When CO2 on bare alpha-Al2O3(0001) (not dissociated, surface concentration 0.73E14 cm-2) is calculated with r2SCAN+rVV10, the d_min(O_ads-Al_surf) is 1.87 Å, the d_min(C_ads-O_surf) is 1.39 Å and the largest change in C-O bond length on adsorption is 0.118 Å.